First-principles data

| compound | space group | functional | result |
|---|---|---|---|
| La2FeAuC | P4/mmm | r2SCAN meta-GGA | mean Bader charge on lanthanum atoms 1.53 e; mean Bader charge on iron atoms 0.09 e; mean Bader charge on gold atoms -1.43 e; mean Bader charge on carbon atoms -1.73 e |
| Mg16GaAl12 | I-43m | r2SCAN meta-GGA | volume 19.7 Å³ per atom |
| delafossite-type NdCuO2 | - | r2SCAN meta-GGA | ratio of bulk to shear moduli (K/G) 4.08; longitudinal sound velocity 5.18 km s⁻¹; transverse speed of sound 2.23 km s⁻¹; average speed of sound 2.52 km s⁻¹; T_Debye 290 K; minimum lattice contribution to the thermal conductivity 0.80 W m-1 K-1 |
| RbNaInCl3 | P21/m | r²SCAN+rVV10 | electron effective mass mn* (density of states) 1.4 m₀; electron effective density of states (Nc) at 300 K 4.1e+19 per cm³; gap to the next-higher conduction band 0.31 eV; effective mass of holes 15 m₀; hole density-of-states effective mass 15 m₀; NV (300 K) 1.5e+21 per cm³ |